Crystal  Symmetry  System  Method  Remark  Shortest Cu–Al separation, defect charge 0 [Å]
AlSb  F-43m  interstitial Cu  r²SCAN+rVV10  this charge state isn't settled  2.58